Calculated properties

formula	space group	case	theory	remark	result
pristine Si(100) in the p(2×2) buckled-dimer reconstruction after an uptake of 8.5 H atoms nm⁻²	-	recoil ejection of SiH2 from the surface, entire SiH2 fragment knocked perpendicularly away from the surface, initially held by 2 Si–Si bonds with its Si atom 1.28 Å lower than the highest atom, lateral cell area 1.18 nm², 0 K	r2SCAN molecular dynamics	not checked against measurements	outward translational energy of desorbed SiH2 (estimated, 6.302 eV recoil) 0.14 eV; outward translational energy of desorbed SiH2 (estimated, 6.649 eV recoil) 0.61 eV; outward translational energy of desorbed SiH2 (estimated, 6.836 eV recoil) 0.55 eV; outward translational energy of desorbed SiH2 (estimated, 7.415 eV recoil) 1.56 eV
wurtzite GaN	P63mc	H-on-N substitution, charge q = 0, off-site relaxation of H, quasi-interstitial beside the vacant site	PBEsol (partly with r2SCAN force constants) + T-matrix	not checked against measurements; from a small supercell, whose images affect the defect strongly	lowest resonant phonon-scattering frequency, sharp or broad, from the scattering phase shifts 2.7 THz
α-cristobalite-phase SiO2(101) with 4.9 surface Si-H species per nm²	-	surface Si atom (bonded to H and 2 O, and to O of the adsorbate; 0.4 Å above the adsorbate-free surface's top heavy atom) beside adsorbed atomic O, surface coverage 0.61 nm⁻²	PBEsol ΔSCF on r2SCAN+rVV10 geometries	its lab check passed, but had no case like this; at best metastable, as a reacted form is lower; a bond of the surface opens	BE(Si 2p3/2) relative to E_vac of the surface prior to adsorption (single-line experimental calibration) 107.86 eV; binding energy offset of the silicon 2p3/2 photoemission peak from the substrate's own peak -0.28 eV
amorphous 2:3:1 indium-gallium-zinc oxide	-	Zn atom (bonded to 4 O; 3.90 Å from the defect) at an O vacancy holding one H (charge -1; as H on metal; the missing O was bonded to 1 In, 1 Ga and 1 Zn; nearest metals In at 1.8 Å, Zn at 2.1 Å, Ga at 2.3 Å, In at 3.2 Å and In at 3.3 Å)	r2SCAN meta-GGA	not checked against measurements; a learned potential made the glass; it may ionize in a larger cell; metals trap two of the electrons, and in HSE06 such forms are almost never as stable as charge +1; includes a lasting rearrangement of the glass; without the cell's charged background, about 0.2 eV higher per unit of positive charge; with the core hole its sign may differ	initial-state contribution to the Zn 1s binding energy shift from the average over Zn atoms in the defect-free film -0.07 eV; Zn 1s binding energy shift without final-state effects, relative to the same atom in the absence of the defect -0.17 eV
amorphous form of In2O3	-	In atom (neighbours O at 2.12, 2.12, 2.14, 2.20, 2.25 and 2.38 Å; nearest metal In at 3.32 Å; 2.42 Å from the defect) at interstitial H (charge +1; as a hydroxyl; nearest metals In at 2.4 Å, In at 2.6 Å, In at 2.7 Å, In at 2.9 Å and In at 3.0 Å)	r2SCAN ΔSCF	not checked against measurements; a learned potential made the glass; without the cell's charged background, about 0.2 eV higher per unit of positive charge	XPS chemical shift ΔEb of the In 3d level relative to its mean in the defect-free film 0.07 eV
Ba,Nb:HfO2, orthorhombic Pbcn, 3.12% Ba + 6.25% Nb on cation sites	-	no applied stress, one SQS realization with cell contents Hf29Nb2BaO64	r2SCAN+rVV10	not checked against measurements	energy relative to the polar o-phase (Pca2_1) 44.1 meV per formula unit
reaction CoCl2* + Si* → CoCl* + SiCl* on Co/Si-terminated CoSi(100) precovered with 13.7 Si per nm²	-	lateral cell area: 1.17 nm²	optB88-vdW//rev-vdW-DF2	the same calculation in rev-vdW-DF2 missed its lab check on clean surfaces' barriers; it may split as it lands; the surface itself rearranges; the barrier may be too high, as the path starts above the reactants' lowest state; a lower path, on which other bonds change too, may exist; the path may rise further; the barrier may be too low, as DFT didn't follow the whole path; only an estimate, as no saddle converged	energy barrier measured from the isolated adsorbed reactants 1.15 eV
Mo segregated at the Σ5 (210)[001] symmetric tilt grain boundary in fcc Ir	-	solute swapped for an Ir atom 2.8 Å from the plane of the boundary, one per 0.83 nm² of boundary area	r2SCAN meta-GGA	this method missed its lab check	ΔE_seg (bulk Ir substitutional reference, negative = exothermic segregation) -0.09 eV
antipolar o-HfO2 (010) film (Pbca, freestanding, 6 cation layers thick)	-	indexed with a = 10.0 Å, b = 5.2 Å, c = 5.0 Å, 2 × (O → 2 F) per 50 Å² surface cell on each side	one-shot HSE06 on r2SCAN+rVV10 orbitals and geometries	not checked against measurements; the k-mesh can miss a band edge	two-surface average ionization energy (IE) 9.00 eV; E_vac − E_CBM averaged over both faces 2.94 eV; computed E_gap (counting any surface states) 6.06 eV
otherwise clean GaAs(110), strained by −1.5% in its plane	-	reaction CH3* + H* → CH4(g) (recombinative desorption) at two bonded surface atoms (Ga-CH3 and As-H), 1.31 nm² cell	HSE06-D3(BJ)//r2SCAN+rVV10	r2SCAN+rVV10 missed its lab check on barriers; a higher saddle may lie on the way	Ea 1.59 eV; reverse barrier from the adsorbed products 1.94 eV
tetragonal (P42/nmc) HfO2 with Sc on 9.38% of the cation sites and V on 9.38% of the cation sites	-	stress-free, one quasi-random Hf26Sc3V3O64 cell	DFT-LDA	the same calculation in r2SCAN+rVV10 missed its lab check; the tetragonal cell is distorted, and is tetragonal only on average; the cell is held, and may deform if free; linear only in small fields	one third of the trace of the static dielectric tensor at fixed strain 43.3; ε_min^S (static, smallest principal value) 21.5; intermediate principal static dielectric constant at constant strain 45.3; largest principal low-frequency dielectric constant, clamped (fixed strain) 63.2
non-crystalline In-Ga oxide of metal composition In:Ga = 2:1	-	In atom (bonded to 5 O at 2.03 to 2.17 Å), quenched, defect-free, sample ID 7	HSE06 on r2SCAN geometries	such values missed their lab check, which had only other elements; a learned potential made the glass	QCC C_Q for In-115 -240 MHz
the aqueous reaction Si(NH2)2(NHSiH3)2 + H2O2 → NH3 + Si(NH2)(OOH)(NHSiH3)2	-	undissociated molecules at 1 mol/L in pure water, no explicit solvent	DLPNO-CCSD(T)/CBS//B3LYP-D4 plus ωB97M-V/SMD solvation	checked against only a few measurements	ΔrG(25 °C) -33.7 kJ mol⁻¹
bare NiSi(010), in the setting Pnma, whose b is the shortest axis	-	Cl atom (bonded to Si and Ni of the surface) of reacted NbCl5 (split into Cl3Nb (on Ni and Si), Cl (on Si) and Cl (on Ni and Si)), coverage 0.89 per nm²	PBEsol ΔSCF on r2SCAN+rVV10 geometries	its lab check passed, but had no case like this; the thin slab distorts; the surface is metastable, as it has a lower form; other products may be lower	Cl 2p3/2 BE (vs. EF, one-point calibration to experiment) 198.31 eV
surface reaction SiCl4* → SiCl3* + Cl* on silicon-terminated NiSi2(111) precovered with 3.5 CH3/nm²	-	lateral cell area: 1.15 nm²	optB88-vdW//rev-vdW-DF2	not checked against measurements	energy change of the surface reaction, each species adsorbed on its own -0.90 eV
GaInZnO4	R3m	Ag-on-Zn substitution, ordered host, defect in charge state +1	DFT (PBEsol)	its small supercell probably lowers the symmetry	on-site IFC of Ag (softest axis) 10.7 eV/Å²; on-site force constant of Ag along the intermediate principal axis 10.8 eV/Å²; maximum principal value of the onsite force-constant tensor Φii of the silver atom 27.3 eV/Å²
grain boundary diffusion of B along the Σ5 (310)[001] symmetric tilt grain boundary in fcc Cu	-	-	r2SCAN meta-GGA	this method missed its lab check	interstitial B migration energy along [001] 1.07 eV; interstitial B migration energy along [1-30] 1.55 eV
substitutional Nb at a top-layer Al site of the Al/Rh-terminated RhAl(110) surface	-	-	rev-vdW-DF2	-	signed vertical distance of Nb above the clean slab's top atoms 0.02 Å; Nb offset from the lattice site 0.02 Å; minimum Nb–Rh interatomic distance 2.61 Å; minimum Nb–Al interatomic distance 3.02 Å; net Bader charge of Nb 1.16 e; largest host-lattice atomic displacement u_max 0.10 Å
clean Mo(110)	-	band of the antisymmetric deformation of CH3 bonded to three Mo (the higher in wavenumber of 2 such; one mode per cell) at the reacting site after the step NMe2* → NMe* + CH3* (earlier: NMe2 is adsorbed alone), A_cell = 1.1 nm²	rev-vdW-DF2	not checked against measurements; the product may have lower forms	infrared intensity I⊥ (per cell, field perpendicular to the surface plane) 0.0 km/mol
near-interfacial oxygen vacancy in the HfO2/GaN(0001) system	-	3.0 Å into the amorphous HfO2 from interface 1, the Ga face, (0001), of GaN against HfO2, total charge +1, reaction: H in the O vacancy → the vacancy + H on a nearby anion	HISS	one path at one site in one model; the products have a lower arrangement; not checked against measurements	reverse energy barrier 0.44 eV; reaction energy ΔEr (EFS − EIS) 2.74 eV
Ge dangling bond backed by two Si and one Ge near the interface of SiO2 on relaxed Si0.5Ge0.5(001)	-	0.5 Å into the Si0.5Ge0.5 from interface 2, total charge 0, reaction: Ge• + NH3 → Ge-NH2 + H	HISS	one path at one site in one model; the bonds that change differ from those named; the released atom ends up bonded, not free; not checked against measurements	reverse energy barrier 0.61 eV
hydroxylated m-ZrO2(-111) slab with 4.5 bridge-bonded OH per nm² of surface	-	N atom (in C4H13HfN2O; bonded to 2 C and Hf) of the adsorbed product of the step O-Hf(NMe2)3* + H2O → O-Hf(NMe2)2(OH)* + HNMe2 (earlier: Hf(NMe2)4 binds at O-H and loses NMe2 as HNMe2), surface coverage 0.75 nm⁻²	PBEsol ΔSCF on r2SCAN+rVV10 geometries	not checked against measurements; the product may have lower forms	N 1s BE shift from N attached to 2 C and one Hf in TDMAHf vapor -0.57 eV
dissociation of adsorbed CH2C(O)O into adsorbed CHC(O)O and H on Rh(100)	-	-	harmonic transition-state theory on RPBE//rev-vdW-DF2	-	log10 of the forward rate coefficient in s⁻¹ at 200 °C 8.1; log10 of the forward rate coefficient in s⁻¹ at 300 °C 9.1; log10 of the forward rate coefficient in s⁻¹ at 400 °C 9.8; log10 of the backward rate constant in site⁻¹ s⁻¹ at 300 °C and unit coverages 7.8
*NH3 + *O → *NH2 + *OH on the mixed Si/Ti-terminated Ti5Si3(0001) surface	-	-	harmonic transition-state theory on r2SCAN+rVV10//rev-vdW-DF2	the same calculation in rev-vdW-DF2 missed its lab check on barriers; run without spin, with rev-vdW-DF2's change with spin added; the program warned about an electronic state	log10 of the backward rate constant in site⁻¹ s⁻¹ at 300 °C and unit coverages 2.6